HSE06 hybrid DFT gives LaPtAs (I41md) a density of states N(E) averaged over approximately E$_{F}$ ± 0.2 eV of 0.328 states/eV per atom.
rVV10 gives CdSn$_{2}$I$_{4}$Br$_{2}$ (C2/m) an average distance between I and its 3 nearest neighbours of 3.164 Å and an average distance between Br and its 3 nearest neighbours of 2.985 Å.
optB86b-vdW predicts that Y$_{2}$HfP$_{3}$ (I4/mmm) has a calculated band gap E$_{g}$ of 0.00 eV.
r2SCAN meta-GGA predicts that Co2NiGe2 (R3m) has a volume per atom of 11.8 Å³/atom.
HSE06 hybrid DFT gives SrAl$_{2}$SnSi (I4mm) (remark: doubtful: it relaxed to a cell whose proportions differ from the given one's by over 8%) a calculated band gap E$_{g}$ of 0.00 eV.
DFT-LDA gives NbMo$_{5}$ (Cmmm) a density of states N(E) averaged over approximately E$_{F}$ ± 0.2 eV of 0.542 states/eV per atom.
r²SCAN0 predicts that MgZn$_{5}$Se$_{6}$ (P3m1) has a calculated band gap E$_{g}$ of 3.56 eV.
rVV10 gives Mg$_{2}$CdZnO$_{4}$ (Pmmm) a polycrystalline shear wave velocity of 3.636 km/s and a θ$_{D}$ from the mean sound velocity of 543.0 K.
SG4 predicts that Be$_{3}$CdSe$_{2}$Te$_{2}$ (Fmm2) has an electron effective mass m* of 0.35 m_0.
EV93 gives MgCaO$_{2}$ (R$\bar{3}$m) (-1.6% biaxial strain in the (0001) plane) a ⟨ε$_{∞}$⟩ of 3.482, a long-wavelength index of refraction (isotropic average) of 1.866 and a Δn (n$_{e}$ − n$_{o}$) of 0.011.
HSE06 hybrid DFT gives ordered K₀.₅Rb₁.₅PtH₂ (P4̄m2) (under uniaxial strain of -2.4% in the [100] direction, other dimensions fixed) a calculated lowest direct band-gap energy E$_{dir}$ of 2.868 eV.
DFT (PBEsol) gives Cd$_{2}$HgZnS$_{4}$ (Cm) a volume per atom of 23.4 Å³/atom.
HSE06 hybrid DFT gives L12 TiIr$_{3}$ (+2% biaxial strain in the (111) plane) a density of states N(E) averaged over approximately E$_{F}$ ± 0.2 eV of 0.511 states/eV per atom, an average v$_{F}$ of 5.521 10⁵ m/s, a strain-induced change in total energy of 25.95 meV/atom and an average in-plane normal stress (+ tensile, − compressive) of 13.99 GPa.
HSE06 hybrid DFT gives PbGe (P6$_{3}$mc) a calculated band gap E$_{g}$ of 0.00 eV.
HSE06 hybrid DFT predicts that Hf$_{4}$InGeN$_{2}$ (P$\bar{6}$m2) (on the lattice of Hf4InSnN2) has a calculated band gap E$_{g}$ of 0.00 eV.
HSEsol predicts that TiZnGa (P$\bar{6}$m2) has a bulk elastic modulus of 132 GPa.
DFT (PBEsol) predicts that Ba$_{2}$TiPtO$_{6}$ (Fm$\bar{3}$m) (remark: doubtful) has a total (electronic + ionic) dielectric constant of 36.9.
HSE06 hybrid DFT predicts that Bi$_{2}$O$_{3}$ (R$\bar{3}$c) (remark: without LO-TO splitting) has a highest Γ-point phonon frequency of 552 cm^-1.
vdW-DF-cx gives Hf$_{2}$TaSe$_{4}$Te$_{2}$ (P3m1) (-0.5% uniaxial strain along [1-100]) a density of states N(E) averaged over approximately E$_{F}$ ± 0.2 eV of 0.379 states/eV per atom.
LMBJ gives ScYN$_{2}$ (P4/nmm) a directionally averaged hole effective mass (harmonic mean) of 0.408 m_0.
DFT-LDA predicts that K$_{2}$H$_{2}$Te (C2/c) has an enthalpy of formation of -0.70 eV atom⁻¹.
PET-OMat-S (machine-learned potential) gives Ti$_{3}$MoC$_{2}$As$_{2}$ (P3m1) (remark: without LO-TO splitting) a highest Γ-point phonon frequency of 610 cm^-1.
r²SCAN+D3(BJ)-ATM predicts that Y$_{2}$Pd$_{2}$O$_{5}$ (P4$_{2}$/m) has a volume per atom of 12.4 Å³/atom.
DFT (PBEsol) gives Ga$_{2}$Al$_{5}$As$_{5}$P$_{2}$ (R3m) (remark: without LO-TO splitting) a highest Γ-point phonon frequency of 439 cm^-1.